Calculated properties

| Compound | Symmetry | System | Functional | Result |
|---|---|---|---|---|
| Sn16O31 | #42 | gap: G0W0, wavelength: 589, thickness: 500 | r2SCAN with independent particles and G0W0's gap | variation of the optical absorption onset with polarisation 0.02 eV; α(589 nm) 0.00 per μm; maximum theoretical power conversion efficiency (PCE) of a solar absorber layer 500 nm thick 8.3 %; ε∞ (IPA) 4.38 |
| CuLiO | #142 | - | r²SCAN | calculated smallest direct band-gap energy Eg,dir 2.06 eV |
| Se11S | #5 | - | r2SCAN+rVV10 | bulk modulus B0 21 GPa |
| ZnCuSe2 | #156 | - | r²SCAN | rigidity modulus 19 GPa; Young's modulus E 52 GPa |
| SnInAsSe | #160 | - | HSE06 | E_f -0.3 eV per atom |
| TaNi16Mg15Cu3Li3O38 | #146 | - | r2SCAN+U | E_f -2.1 eV per atom |
| Th2Li2Si3 | #63 | - | r²SCAN | calculated band gap Eg 0.0 eV |
| BaCd2Zn2Se4S | P-4m2 | - | HSE06 | calculated band gap Eg 2.3 eV |
| BaSn2 | P-3m1 | - | r²SCAN | E_f -0.7 eV per atom |
| Cu4BaTe2 | #65 | - | PBEsol | mean atomic volume 20 Å3/atom |
| K3PtIn | P-6m2 | - | r²SCAN | crystallographic density Dx 3.01 g/cm^3; cohesive energy per atom 2.36 eV per atom; DOS(EF) 0.591 per eV per atom |
| AlZn2CuTe4 | #82 | - | r²SCAN | bulk modulus B0 53 GPa |